Calculated properties

Task: estimate the r2SCAN result for the V_In-Ga_In complex in bixbyite In₂O₃ (space group Ia3̄, cubic) (charge -1, on the In site with 6 O at 2.13 to 2.23 Å) (remark: such values missed their lab check, which had only other elements).
Answer: initial-state In 3d BE shift vs. pristine bulk (one atom, 2.7 Å from defect center) -0.59 eV, initial-state In 3d BE shift vs. pristine bulk (one atom, 3.0 Å from defect center) -0.56 eV, initial-state In 3d BE shift vs. pristine bulk (one atom, 4.3 Å from defect center) -0.30 eV, initial-state In 3d BE shift vs. pristine bulk (one atom, 4.4 Å from defect center) -0.68 eV, initial-state In 3d BE shift vs. pristine bulk (one atom, 4.6 Å from defect center) -0.68 eV and initial-state In 3d BE shift vs. pristine bulk (one atom, 5.1 Å from defect center) -0.17 eV